Calculated properties

The band of the twist of SiH2 bonded to C and Ge (mixed with the rock of CH3 bonded to Si; one mode per cell) at the reacting site after the step SiH3CH3(g) → SiH2CH3* + H* (at the two atoms of one dimer (bare Si and bare Ge)) on clean Si(001)-2×1 (2.4 nm² cell) was studied in GGA-PBEsol (remark: not checked against measurements; the product may have lower forms), where its out-of-plane IR intensity per cell equals 0.2 km/mol. Within r2SCAN+rVV10, the band of the rock of CH2 bonded to C and N (mixed with the rock of CH3 bonded to C; the lower in wavenumber of 2 such; one mode per cell) at the reacting site after the step N-H* + Hf(NEtMe)4 → N-Hf(NEtMe)3* + HNEtMe on (101)-oriented alpha-cristobalite SiO2 with 4.9 surface NH2 sites per nm² (cell area 1.6 nm²) (remark: not checked against measurements; one of several forms of this termination; the product may have lower forms) is found to have an out-of-plane IR intensity per cell of 0.4 km/mol.